Simulation summary

Formula & Symmetry & Case & Functional & Density of states within about 0.4 eV of the Fermi level [states/eV per atom] \\
\hline
Ba2Au4ZnGa3 & C222 & - & vdW-DF-cx & 0.523 \\
In$_4$N$_2$PAs & P3m1 & Te$_\text{P}$ defect, 1 out of 4 & optB86b-vdW & 0.114 \\